DFT results

| Crystal | Symmetry | Theory | Image contrast of the mask's dense lines [%] | Mask ΔBF between two pitches [nm] |
|---|---|---|---|---|
| Nd₃Rh₂Ge₂ | No. 57 | Meep, on r²SCAN | 93.9 | 8.5 |
| TiW | No. 227 | Meep, on r²SCAN | 91.3 | 14.3 |
| Ni₂₁Ga₂B₆ | No. 225 | Meep, on r²SCAN | 94.5 | 8.6 |
| W₃Mo₄ | No. 139 | Meep, on r²SCAN | 90.2 | 12.7 |
| Ta₅Nb₅Mo₂ | No. 12 | Meep, on r²SCAN | 90.8 | 13.2 |
| PbSi₃ | No. 115 | Meep, on r²SCAN | 91.6 | 15.1 |
| AuTl₃Bi | No. 136 | Meep, on r²SCAN | 93.7 | 16.8 |
| LaPdSb | No. 194 | Meep, on r²SCAN+rVV10 | 94.9 | 7.7 |
| Bi3Se2S2 | C2/m | Meep, on r²SCAN | 93.5 | 14.8 |
| UNi8 | I4/mmm | Meep, on r²SCAN | 92.7 | 10.4 |
| V₂Ni | No. 136 | Meep, on r²SCAN | 92.0 | 13.9 |
| LiTlIn₂ | No. 225 | Meep, on r²SCAN+rVV10 | 96.3 | 21.7 |